Computed values

- Rb2Te5 [C2/m], at a temperature of 300 K: r2SCAN+rVV10 κ_lat (a axis) 0.83 W m-1 K-1, LTC along the b-axis 0.63 W m-1 K-1, lattice thermal conductivity along the c axis 0.87 W m-1 K-1
- KBaFeO3 [Cmce]: r2SCAN+U and HSE06 ω_LO,max 783 cm^-1
- Ag2MgSnS4 [I-4]: r²SCAN enthalpy of formation -0.67 eV per atom
- Ag3In(PO4)2 [C2/m], holes: r2SCAN with spin–orbit coupling Seebeck coefficient at 300 K and a carrier concentration of 1e+18 cm⁻³ 712 uV/K, Seebeck coefficient at 300 K and a carrier concentration of 1e+19 cm⁻³ 514 uV/K, Seebeck coefficient at 300 K and a carrier concentration of 1e+20 cm⁻³ 318 uV/K, Seebeck coefficient at 300 K and a carrier concentration of 1e+21 cm⁻³ 135 uV/K